Formula  Method  Remark  Electronic reaction energy [eV]  Reaction free energy with each gas at 1 bar (200 °C) [eV]  Reaction free energy with each gas at 1 bar (300 °C) [eV]  Reaction free energy with each gas at 1 bar (400 °C) [eV]
reaction 4 CuAl2(s) + [CuI]3(g) → AlI3(s) + 7 CuAl(s)  optB88-vdW//rev-vdW-DF2  this method missed its lab check, putting depositions too far uphill  -4.88  -3.74  -3.52  -3.29